formula & symmetry & case & functional & remark & result \\
\hline
initially unpassivated 4H-SiC(11$\bar{2}$0) with 7.5 nm⁻² adsorbed Cl & - & 1.07 nm² supercell & rev-vdW-DF2//r2SCAN+rVV10 & r2SCAN+rVV10 missed its lab check on level shifts & shift of the vacuum level from the unmodified surface (against the potential deep in the slab) 0.63 eV \\
amorphous Ta$_{2}$O$_{5}$ with 4.7 OH groups/nm² & - & C atom (in C8H19N2Ta; bonded to N and 3 C) of the adsorbed product of the step O-H* + O-Ta(NtBu)(NEt2)2* → (O)2Ta(NtBu)(NEt2)* + HNEt2 (earlier: Ta(NtBu)(NEt2)3 binds at O-H and loses NEt2 as HNEt2), adsorbate coverage of 0.79 per nm² & HSE06 ΔSCF on r2SCAN+rVV10 geometries & its lab check passed, but had no case like this; one small patch, and a learned potential made the glass; the surface is metastable, as it has a lower form; the product may have lower forms & core-level C 1s binding energy (from the vacuum level of the adsorbate-free surface, calibrated to one measured line) 290.21 eV \\
monoclinic ZrO$_{2}$ & - & Nb replacing Zr (Nb$_{Zr}$), charge -1, spin 1, about C1 symmetry, nucleus: O with 3 Zr at 2.14 to 2.22 Å and 1 Nb at 2.27 Å, 2.27 Å from the atom with the most spin & r2SCAN on HSE06 geometries & - & quadrupole coupling eQVzz/h of ¹⁷O -1.20 MHz; net spin on the atom (in its Voronoi cell) 0.044 electrons \\
V_Si near the interface of SiO$_{2}$ on the 4H polytype of SiC, (1$\bar{1}$00) face & - & 3-C, 1-O bonded site in 4H-SiC, 1.0 Å from interface 1 & r²SCAN & one site in one model; one charge is only metastable; the defect moves or rebonds away from this site; includes a wider rearrangement of the stack; not converged with the cell's size; the same calculation in HSE06 missed its lab check & transition level above valence band of 4H-SiC (+3/+2) -0.27 eV \\
hydroxylated ($\bar{1}$11) face of monoclinic-phase HfO$_{2}$ with singly coordinated OH at 2.3 nm⁻² and bridging OH at 2.3 nm⁻² & - & band of the bend of OH bonded to Mo (mixed with the Hf-O stretch of O bonded to Hf and Mo; one mode per cell) at the reacting site after the step O-MoO2Cl* + H2O → O-MoO2(OH)* + HCl (earlier: MoO2Cl2 binds at O-H and loses Cl as HCl), 1.3 nm² surface cell & PBEsol & not checked against measurements; the product may have lower forms & infrared intensity (per cell, field normal to the surface) 100 km/mol \\
NbAs & I4$_{1}$md & isolated 0.69 nm thick (100) slab, thickness: 4 atomic layers, top-side adsorbate: ordered Cl at 2.4 atoms/nm², temperature: 300 K, transport direction: [001] & PBEsol + non-self-consistent spin-orbit coupling on rescaled r2SCAN geometries & not checked against measurements; a slightly lower magnetic state may exist; for the clean film: a slightly lower magnetic state may exist & ratio to the clean film's ballistic conductance (along the same crystal direction) 0.772 \\
an extra Pt atom in amorphous Si3N4 & - & charge +2, Fermi level at mid-gap, mean over cells' lowest sites & r2SCAN+rVV10 on r2SCAN geometries & not checked against measurements; a learned potential made the glass; the guest binds to a flaw of the glass in some cells & solution energy (against bulk Pt) 3.46 eV; solution energy (against a free Pt atom) -2.65 eV \\
(100) surface of silicon, initially bare with p(2×2) buckled dimers, after addition of 13.5 fluorine atoms per square nanometer & - & one impact of a neutral 35 eV Ar atom, incidence ⊥ surface, F 0.72 Å off the incident axis at height 1.0 Å, Si 1.81 Å off it at depth 0.2 Å, slab T = 0 K, depth from the top host atom (+ below, − above) & r2SCAN molecular dynamics & one trajectory, not a mean & distance from the projectile to its nearest atom (at 1 fs) 3.25 Å; distance from the projectile to its nearest atom (at 6 fs) 2.62 Å; distance from the projectile to its nearest atom (at 11 fs) 2.02 Å; distance from the projectile to its nearest atom (at 16.4 fs) 1.55 Å; distance from the projectile to its nearest atom (at 18.8 fs) 1.49 Å; distance from the projectile to its nearest atom (at 23.3 fs) 1.65 Å \\
O_i in a-In-Ga-O (In:Ga = 3:1) & - & at a site where it relaxes in charge state 0 to a peroxide ion, with O–In bonds of 2.09 and 2.23 Å on one O and 2.20 and 2.22 Å on the other & HSE06 (relaxed in HSE06) & a learned potential made the glass; not checked against measurements, and a related check on crystals missed; one site in one model & transition level below conduction band (-1/-2) 1.09 eV; transition level above valence band (-1/-2) 1.15 eV \\
aqueous oxidation of the SiH(OH)-Si back bond at an edge site of an H-capped Si10 cluster modelling silicon (100), by H$_{2}$O$_{2}$ with NH$_{3}$ & - & 3 more explicit waters, c(etchant) = 1 mol/L, etchant preassembled, oxidation in multiple steps & ωB97M-V/SMD//B3LYP-D4 & this method missed its lab check & gas-phase electronic part of the Gibbs energy barrier at 25 °C -15.3 kJ/mol; continuum solvation part of the Gibbs energy barrier at 25 °C -11.2 kJ/mol; zero-point part of the Gibbs energy barrier at 25 °C 13.2 kJ/mol; thermal enthalpy part of the Gibbs energy barrier at 25 °C -2.5 kJ/mol; entropic (-TΔS) part of the Gibbs energy barrier at 25 °C 63.7 kJ/mol \\
zincblende CdTe & F$\bar{4}$3m & Ag-P pair (Ag$_{Cd}$–P$_{Te}$), charge +2, Cs symmetry, local vibrational mode: the 3rd highest of 4 & HSE06 at r2SCAN's lattice & the structure may be metastable in r2SCAN & harmonic wavenumber (64-site cell, one k-point) 263 cm-1 \\
zincblende GaP & F$\bar{4}$3m & O-Zn pair (O$_{P}$–Zn$_{Ga}$), q = 0 & r²SCAN & such values missed their lab check, which had only other elements; one k-point can split like atoms by about 0.3 eV & initial-state Ga 2p binding-energy shift from the perfect crystal (mean over 3 atoms 2.8 Å from the defect's centre) 0.65 eV; initial-state P 2p binding-energy shift from the perfect crystal (mean over 3 atoms 3.0 Å from the defect's centre) -0.28 eV; initial-state P 2p binding-energy shift from the perfect crystal (mean over 2 atoms 3.9 Å from the defect's centre) 0.08 eV; initial-state Ga 2p binding-energy shift from the perfect crystal (mean over 2 atoms 4.0 Å from the defect's centre) -0.10 eV; initial-state P 2p binding-energy shift from the perfect crystal (mean over 3 atoms 4.8 Å from the defect's centre) 0.02 eV; initial-state Ga 2p binding-energy shift from the perfect crystal (mean over 3 atoms 4.9 Å from the defect's centre) -0.07 eV \\
α-cristobalite SiO2(101) with 4.9 single silanols per nm² & - & reaction Ga-O-H* + Ti(OMe)4 → Ga-O-Ti(OMe)3* + MeOH (next cycle's ligand exchange; following O-H* + GaMe3 → O-GaMe2* + CH4 and then O-GaMe2* + H2O → O-GaMe(OH)* + CH4 and then O-GaMe(OH)* + H2O → O-Ga(OH)2* + CH4; the grafted Ga is bonded to one O and one OH of the surface), 1.63 nm² cell & r2SCAN+rVV10 & the reference surface relaxed to a lower form; the starting fragment isn't quite the equation's & length of the new Ti-O bond in the product 1.95 Å \\
interfacial N dangling bond backed by three Ga, with F added, in Si$_{3}$N$_{4}$ on the polar faces of Al$_{0.25}$Ga$_{0.75}$N & - & N-face Al$_{0.25}$Ga$_{0.75}$N(000$\bar{1}$)/Si$_{3}$N$_{4}$, interface no. 2, 1.0 Å on the Al$_{0.25}$Ga$_{0.75}$N side & HISS & one site in one model; shallow levels aren't counted; a lower structure may be missing; the passivant doesn't stay bonded at the defect; the defect moves or rebonds away from this site; a nearby site is lower; a lower state of another sort isn't counted; its depth differs with its charge & stable charge with the Fermi level at the VBM of Al0.25Ga0.75N 0.00 e; stable charge with the Fermi level at the CBM of Al0.25Ga0.75N -2 e \\
amorphous In-Ga-Zn oxide (In:Ga:Zn = 1:3:6) & - & Ga atom (neighbours O at 1.80, 1.83 and 1.84 Å; H at 1.74 Å; nearest metal Zn at 2.93 Å; 1.74 Å from the defect) at an O vacancy holding one H (charge 0; as H on metal; the missing O was bonded to 2 Ga and 2 Zn; nearest metals Zn at 2.0 Å, Zn at 2.1 Å, Ga at 2.1 Å, Ga at 2.3 Å and Zn at 3.1 Å) & HSE06 on r2SCAN geometries & a learned potential made the glass; this form is never the stable one in HSE06 & net s spin on the atom (in its PAW sphere) 0.003 electrons; net p spin on the atom (in its PAW sphere) 0.008 electrons; net d spin on the atom (in its PAW sphere) 0.002 electrons \\
first transition state in the aqueous oxidation of the Si-H bond of SiH(SiH3)2-H (a cluster model of silicon) by HO2⁻ & - & no further explicit waters, etchant at 1 mol/L, multistep oxidation; at this point: Si-O forms & ωB97M-V/SMD//B3LYP-D4 & - & Si-H Wiberg bond order (bond to the leaving group) 0.95; intrinsic atomic orbital charge on the central Si 0.26 e; intrinsic atomic orbital charge on the leaving H -0.13 e; Si-O Wiberg bond order (forming bond) 0.10 \\
Al$_{2}$SiO$_{5}$ in non-crystalline form & - & reaction Si-O + HCl → Si-Cl + H-O of one molecule with one Si-O bond, representative scissile bond of 1.63 Å, attacked Si center 4-fold coordinated by O, departing O 2-fold by Si with a bond angle of 137° & r2SCAN on r2SCAN+rVV10 geometries & not checked against measurements; a learned potential made the glass; other bonds change too; the search is unsure in glasses with a metal; includes a lasting rearrangement of the glass & energy of the molecule beside the bond before it reacts (relative to the free gas and the empty glass) 0.59 eV \\
bilayer of boron phosphide on WSSe (S-W-Se from the bottom) sliding from AbA Bc to AbA Ca stacking & - & stacking order: bottom → top, anions: uppercase, in-plane lattices: strained to match & optB86b-vdW & not checked against measurements; sensitive to the choice of valence shells & interlayer binding energy (in AbA Bc stacking) 25.25 meV/Å² \\
stibnite Sb$_{2}$S$_{3}$ & - & Cr replacing Sb (Cr$_{Sb}$), Wyckoff 4c, CN = 5 (S), d$_{avg}$ = 2.70 Å & r2SCAN+rVV10 & - & Bader charge of the Cr atom (defect charge 0) 1.38 e; Bader charge of the Cr atom (defect charge -1) 1.21 e; Bader charge of the Cr atom (defect charge -3) 1.20 e \\
free-standing 2H-MoSe$_{2}$ monolayer with an adsorbed Fe atom & - & - & r2SCAN+rVV10 & not checked against measurements & binding energy of the free neutral atom to the sheet (positive if bound) 1.68 eV \\
HfZrO$_{4}$ & Pc & Pt replacing Hf (Pt$_{Hf}$), polar orthorhombic, layer-by-layer Hf/Zr ordering on (001), defect charge -3, total spin 1/2, defect point group ≈ C1 & HSE06 & this charge is never the stable one & net spin on all the Hf atoms 0.01 electrons; net spin on all the O atoms 0.30 electrons; net spin on all the Pt atoms 0.67 electrons; net spin on all the Zr atoms 0.03 electrons \\
amorphous In-Ga-Zn-O (In:Ga:Zn = 3:2:1) & - & O atom (bonded to 1 In and 2 Ga at 1.84 to 2.19 Å), undefected host, quenched structure no. 6 & r²SCAN & such values missed their lab check; a learned potential made the glass & quadrupole coupling C_Q of ¹⁷O 5.21 MHz; field-gradient asymmetry η 0.74 \\
amorphous Ga2O3 & - & O atom (bonded to 3 Ga; 2.41 Å from the defect) at interstitial H (charge +1; as a hydroxyl; nearest metals Ga at 2.3 Å, Ga at 2.6 Å, Ga at 2.7 Å, Ga at 2.7 Å and Ga at 2.9 Å) & r²SCAN & such values missed their lab check; a learned potential made the glass & quadrupole coupling C_Q of ¹⁷O 4.41 MHz; field-gradient asymmetry η 0.42 \\
O interstitial near the Si(001) interface with HfO$_{2}$ & - & d = 0.9 Å into Si, interface 2, lower Si (001)/HfO$_{2}$, q = 0: bonded to 2 Si, q = -2: bonded to 2 Si & TASK & one site in one model; one charge is only metastable; the defect moves or rebonds away from this site; the same calculation in HSE06 missed its lab check & transition level above valence band of Si (0/-2) 1.43 eV \\